formula & symmetry & system & method & remark & result \\
\hline
Mn substituted for Ti at the (113) twin boundary in TiSi2 (C54 structure) & - & solute density 1.4 per nm², axis labels chosen so that a < b < c & DFT-PBEsol & the functionals differ on the solute's moment & m_Mn, magnetic moment of the Mn solute 0.00 μ_B \\
clean Si(111) 2×2 adatom reconstruction & - & band of the bend of SiH bonded to two Cl and Si (the higher in wavenumber of 2 such; one mode per cell) at the reacting site after the step SiH2Cl2(g) → SiHCl2* + H* (at an adatom and the nearest rest atom (bare Si and bare Si)), A_cell = 1.5 nm² & r²SCAN+rVV10 & the product may have lower forms & harmonic normal-mode frequency 776 cm⁻¹ \\
CuAu-I ordered InGaAs2 & P-4m2 & Si on In's site next to a vacancy of In, In and Ga in alternate (001) planes (the real alloy is mostly random), charge -2, Cs symmetry, local vibrational mode: the 2nd highest of 3 & HSE06 at r²SCAN's lattice & - & harmonic vibrational frequency (64-site supercell, single k-point) 353 cm⁻¹ \\
gaseous CrCp(CO)(NO) & - & name: carbonyl(cyclopentadienyl)(nitrosyl)chromium & ωB97X-D3(BJ) & - & Hirshfeld charge on Cr 0.37 e; Cp ligand charge (Hirshfeld) -0.10 e; q_Hirshfeld(CO) 0.02 e; Hirshfeld partial charge on the nitrosyl group -0.30 e; Hirshfeld spin population ρ_spin(Cr) 2.77; Cp spin population (Hirshfeld) 0.12 \\
alpha-Al2O3 & R-3c & Zn on Al's site next to interstitial H, net spin 0 μB at charge 0 and 1 μB at charge -1, in a metastable form at charge -1 & DFT-HSE06 & one charge is never the lowest (negative U); other motions may carry the capture; one vibration describes it poorly; from an extrapolated curve; such barriers missed their lab check, and real ones can be far lower & Marcus activation energy for hole capture by the defect in charge state -1 0.37 eV \\
AlH2(iPr-amd) adsorbed on Al-terminated θ-CuAl2(001) & - & iPr-amd: N,N'-diisopropylacetamidinate & r²SCAN+rVV10//rev-vdW-DF2 & the same calculation in rev-vdW-DF2 missed its lab check on binding energies & ΔG_ads (harmonic approximation, 300 °C, 10 Pa) -0.19 eV; ΔG_ads (harmonic approximation, 400 °C, 10 Pa) 0.16 eV \\
GaP (gallium phosphide) & - & Si dopant on a P site (Si_P), charge 0, spin 1/2, about Cs symmetry, nucleus: P with 4 Ga at 2.34 to 2.37 Å, 3.91 Å from the atom with the most spin & PBEsol on HSE06 geometries & probably depends on the cell's size; sensitive to the k-mesh & Voronoi atomic spin population ρ 0.021 electrons \\
amorphous In-Ga-Zn oxide (In:Ga:Zn = 1:3:6) & - & O atom (bonded to 2 Ga and 1 Zn at 1.81 to 2.04 Å), defect-free, quenched sample 7 & LAK on r²SCAN geometries & such values missed their lab check; a learned potential made the glass; the sign means little, as η is near 1 & C_Q (e²qQ/h) of ¹⁷O 4.07 MHz \\
Re on Mo's site beside O on Se's site in free-standing monolayer 2H-MoSe2 & - & - & r²SCAN+rVV10 & a lower bound, as the guest's own compounds aren't counted; not checked against measurements & formation energy of the uncharged defect under molybdenum-rich conditions, with rhenium from hexagonal close-packed rhenium and oxygen from O2 gas -0.61 eV; formation energy of the uncharged defect under selenium-rich conditions, with rhenium from hexagonal close-packed rhenium and oxygen from O2 gas -1.64 eV \\
α-quartz germanium dioxide & - & N-H pair (N_O–H_i), charge +1, spin 1/2, about C1 symmetry, nucleus: O with 2 Ge at 1.74 to 1.75 Å, 3.16 Å from the atom with the most spin & DFT-HSE06 & - & isotropic ¹⁷O hyperfine constant A_iso -1.44 MHz; axial component of the ¹⁷O hyperfine tensor, (A∥ − A_iso)/2 -2.35 MHz; e²qQ/h for ¹⁷O -7.33 MHz; ηQ 0.45; Voronoi atomic spin population ρ 0.012 electrons; integrated p spin density inside the atomic PAW sphere 0.010 electrons \\
bare amorphous InGaZnO4 & - & recoil ejection of Ga from the surface, PKA: Ga with 4 Ga–O bonds to the surface, depth from topmost atom: 1.28 Å, E_PKA = 14.85 eV, direction: outward normal, cell: 1.16 nm², temperature: 0 K, one trajectory & r²SCAN molecular dynamics & a learned potential made the glass & increase in potential energy at t = 77.22 fs 9.21 eV; increase in potential energy at t = 94.13 fs 10.44 eV; increase in potential energy at t = 109.13 fs 11.30 eV; increase in potential energy at t = 130.13 fs 11.31 eV \\
amorphous InGaZnO_x (In/Ga/Zn molar ratio 2/1/3) & - & O atom (bonded to 3 In and 1 Zn at 2.02 to 2.39 Å), no defects, quench #5 & r²SCAN with semicore states & such values missed their lab check; a learned potential made the glass & C_Q (e²qQ/h) of ¹⁷O 2.92 MHz \\
bilayer of WSiGeN4 (N-Ge-N-W-N-Si-N from the bottom) on MoSi2N4 sliding from AbBcBbA BaAcAaB to AbBcBbA CbBaBbC stacking & - & stacking listed bottom to top, anions in uppercase, layers strained to a common in-plane lattice constant & DFT (LDA) & not checked against measurements; the LDA lacks long-range dispersion & interlayer binding energy (in AbBcBbA BaAcAaB stacking) 12.28 meV/Å² \\
B at the Σ11 (332)[1-10] symmetric tilt grain boundary in bcc W & - & one solute atom per 0.94 nm² & DFT-PBEsol & the same calculation in r2SCAN missed its lab check & solute trapping energy at the most stable trap site relative to an interstitial site in bulk W, negative if trapped -2.93 eV \\
In2O3 (Ia-3) with Re on 3.12% of the In sites (9.5×10²⁰ cm⁻³) & - & periodic array of neutral dopants, site beside 6 O, at the undoped r2SCAN lattice, site symmetry -3, no spin-orbit coupling & DFT-r2SCAN & not checked against measurements; one dopant per cell can't show mixed charge states & n/ND 1 \\
gas-phase ion-pair formation e⁻ + YCl2(NHtBu) → YCl(NHtBu)⁺ (rearranged) + Cl⁻ + e⁻ & - & - & PBE0-D3(BJ)//ωB97X-D3(BJ) & not checked against measurements & reaction threshold energy from thermochemistry at 0 K 7.33 eV \\
β-Si3N4(0001) with 6.0 NH2 and 6.0 NH per nm² & - & etch step (*N)2SiF2 + HCl(g) + NH3(g) → (*N)SiClF2 + *NH + NH3(g) (HCl breaking the Si-N back bond, with NH3 as the proton's relay; once the site has reacted with 1 HF; the site also has a dative bond to *NH2), 1.50 nm² cell & r²SCAN+rVV10 & not checked against measurements; a better way to the gas may need less; other bonds change too & E_des of the gaseous product -0.01 eV \\
GaN (gallium nitride) & - & F-S pair (F_N–S_N), lowest-energy structure taken separately for each charge & DFT-HSE06 & not checked against measurements & Ω_rel for q = +1 with EF at the valence-band maximum 18.6 Å^3; trace of the relaxation volume tensor for q = +1, EF at the CBM 24.7 Å^3; change in formation energy per unit tensile biaxial strain in the (001) plane for charge state +1 with the Fermi level at the valence band maximum -321 meV/%; strain derivative of the defect formation energy for uniaxial stress along [100] (tensile strain positive), charge state +1, EF at the VBM, minimum over defect orientations -177 meV/%; formation energy change per unit tensile strain under [100] uniaxial stress, highest value over orientations, q = +1, EF at the valence band maximum -17 meV/% \\
AlN(10-10) fully covered with Al-NH2 and N-H groups (one NH2 per top Al, one H per top N) & - & surface N atom (bonded to 2 H and Al, and to Hf of the adsorbate; donating 2 H bonds to N; 0.1 Å above the adsorbate-free surface's top heavy atom) beside intact adsorbed Hf(NMe2)4, adsorbed at a surface density of 1.08 × 10¹⁴ per cm² & r²SCAN ΔSCF on r²SCAN+rVV10 geometries & its lab check passed, but had no case like this & N 1s binding energy (referenced to the vacuum level of the adsorbate-free surface, calibrated to one measured line) 401.96 eV; N 1s binding energy shift relative to the substrate peak 1.09 eV; ΔBE_initial(N 1s) vs. substrate peak 0.40 eV; ΔBE_final(N 1s) vs. substrate peak 0.69 eV \\
Ga-for-Si substitution near the interface of a-SiO2 capping a-InGaZnO4 (model 2) & - & 5.7 Å into the amorphous SiO2 from interface 1, at a site bonded to 4 O, Fermi level at the VBM of amorphous InGaZnO4, against α-Ga and Si & DFT-r2SCAN & one site in one model; not checked against measurements & ΔEf, charge state -1 5.37 eV \\
[CoBr(H2O)5]2+ cation in aqueous media & - & singlet state, octahedral geometry & ωB97M-V/SMD//B3LYP-D4 with 12 explicit outer waters & a species may have a lower form & intrinsic atomic orbital charge summed over the explicit outer waters 0.82 e \\
amorphous MgAl2O4 & - & reaction Al-O + HF → Al-F + H-O of one molecule with one Al-O bond, at one 1.74 Å bond picked as typical, with the attacked Al bonded to 4 O, and the leaving O to 2 Al and 1 Mg at angles of 94° and 122° to the bond, before the molecule comes & r²SCAN+rVV10 & a learned potential made the glass & net atomic charge on the attacked Al (Bader) 2.48 e; Bader charge on the leaving O atom -1.65 e \\
HfZrO4 (HZO) & Pc, no. 7 & Al-Si pair (Al_Hf–Si_Hf), atomically ordered alloy, global-minimum geometry for each charge state q & DD-r²SCAN & not checked against measurements & lowest diagonal component of the elastic dipole tensor in its principal axes, for charge state -1 and a Fermi level at the valence band edge (positive if it swells the crystal) -12.9 eV; elastic dipole P_mid (intermediate eigenvalue, positive for outward expansion of the crystal), charge -1, EF = VBM 5.5 eV; maximum eigenvalue of the elastic dipole tensor Pij for q = -1 and EF = E_VBM (positive = expansive) 12.0 eV \\
cubic yttrium oxide & Ia-3, no. 206 & Co dopant on an Y site (Co_Y), on Y bonded to 6 O at 2.28 Å on average, magnetization 4 μB per cell at charge 0 and 3 μB per cell at charge -1 & HISS & such values missed their lab check & Franck–Condon shift dFC in charge state 0, from the geometry of charge state -1 1.26 eV; Huang–Rhys factor S for relaxation in charge state 0 from the geometry of charge state -1 23; ħΩ (charge 0, 0/-1 configuration coordinate) 51 meV; Franck–Condon shift dFC in charge state -1, from the geometry of charge state 0 1.32 eV; Huang–Rhys factor S for relaxation in charge state -1 from the geometry of charge state 0 27; ħΩ (charge -1, 0/-1 configuration coordinate) 45 meV \\